{"formula": "gaseous Ge(Me-amd)2", "case": "Me-amd: N,N'-dimethylacetamidinato", "xc": "PBE0-D3(BJ)", "min. d(Ge-N) (central atom–ligand) [angstrom]": 1.983, "maximum Ge-N distance between the central atom and its ligands [angstrom]": 2.244, "intrinsic atomic orbital (IAO) charge of the central Ge atom [e]": 0.56, "atoms-in-molecules (AIM) charge of the central Ge atom [e]": 1.18}
{"formula": "gaseous Ge(NHMe)(NEtMe)⁺", "case": "doublet, cation of: (ethylmethylamido)(methylamido)germanium", "xc": "ωB97X-D3(BJ)", "minimum center–ligand bond length r(Ge–N) [angstrom]": 1.783, "longest Ge–N distance from the central atom to a ligand [angstrom]": 2.028, "θ_N-Ge-N [degrees]": 93}
{"formula": "gaseous [Ge(NMe2)2]2", "xc": "PBE0-D3(BJ)", "min. d(Ge-N) (central atom–ligand) [angstrom]": 1.859, "maximum Ge-N distance between the central atom and its ligands [angstrom]": 2.096, "intrinsic atomic orbital (IAO) charge of the central Ge atom [e]": 0.50, "atoms-in-molecules (AIM) charge of the central Ge atom [e]": 1.11, "distance between the two central atoms [angstrom]": 3.140}